Simulation summary

RbSn₂F₅ [Imm2, orthorhombic] | r2SCAN+rVV10 | theoretical Kane energy E_P of the lowest direct interband transition 3.62 eV
BaCu₂P₄ [Fddd, orthorhombic] | r2SCAN | mass per unit volume 4.91 g/cm3 | formation energy ΔE_cp relative to the most competing phases -39 meV atom⁻¹ | cohesive energy E_c 3.92 eV/atom | D(E_F) 0.10 per eV per atom